crystal & space group & case & functional & remark & result & experimental value \\
\hline
α-molybdenum(VI) oxide & Pnma & +3.6% shear strain between [010] and [100] & rev-vdW-DF2 & - & average nearest-neighbour interatomic distance 1.767 Å; minimum distance from Mo to its nearest neighbors 1.684 Å; longest center-to-vertex distance in the Mo coordination polyhedron 1.961 Å & - \\
V12AlSn3 & Pmmm & - & r²SCAN & - & cell volume per atom 14.7 Å3/atom & - \\
Sn2PtS4Se2 & - & freestanding sheet, -0.8% biaxial strain in its plane & PET-MAD-S 1.6 (machine-learned potential) & - & minimum optical phonon frequency ω_min at the Γ point (imaginary modes negative) 54.27 cm⁻¹ & - \\
HfW2S3Se3 & - & sheet, +1.5% biaxial strain in its plane & PBEsol & - & calculated energy band gap 0.27 eV & - \\
MnFeGe & P63/mmc & +0.5% biaxial strain in the (0001) plane & CHGNet 0.3.0 (machine-learned potential) & - & cell volume per atom 12.5 Å3/atom & - \\
NiPt & R-3m & - & PBE & - & magnetization M 0.53 μ_B/atom & NiPt (disordered, Fm-3m): saturation moment per atom 0.25 μB (disordered, vibrating sample magnetometer) \\
GaBN2 & Aem2 & - & rev-vdW-DF2 & - & electron effective mass m* 0.54 m₀ & - \\
PbAsO3 & Fm-3m & on the lattice of PbSbO3 & PBEsol & - & average nearest-neighbour interatomic distance 2.181 Å; mean As-site bond distance (CN = 6) 2.089 Å & - \\
PtS2 & - & sheet & PBEsol & - & ionization energy 6.33 eV & - \\
CoNiGeSi & Pm & +2% biaxial strain in the (001) plane & LDA & - & cell volume per atom 12.2 Å3/atom & - \\
CuAu-ordered GaAlAs2 & P-4m2 & -1.5% biaxial strain in the (001) plane & PET-OMAD-S (machine-learned potential) & - & cell volume per atom 22.5 Å3/atom & - \\
In3GaP4 & P-43m & - & PBE & without LO-TO splitting & highest optical phonon frequency at Γ 317 cm⁻¹ & - \\